Simulation summary

monoclinic AgInSTe (Cc, No. 9), ordered P1 structure with 67% unlike-atom pairs by PBE -> relative energy vs. I212121 ordering -11.92 meV/atom
monoclinic GeSSe (C2, No. 5), C2-ordered by LDA (remark: doubtful: it includes the strain energy of another functional's geometry) -> relative energy vs. I212121 ordering 2.162 meV/atom
Cd2SSe (P-4m2), P-4m2 order with 33% unlike pairs by PBEsol -> relative energy vs. I212121 ordering 0.698 meV/atom
monoclinic SnSSe (C2, No. 5), C2-ordered by PBE+D3 (remark: doubtful: it relaxed to a cell whose proportions differ from the given one's by over 8%) -> relative energy vs. I212121 ordering 0.783 meV/atom
monoclinic AgGaSSe (Pc, No. 7), ordered P1 structure with 50% unlike-atom pairs by AM05 (remark: doubtful: it includes the strain energy of another functional's geometry) -> relative energy vs. I212121 ordering 3.869 meV/atom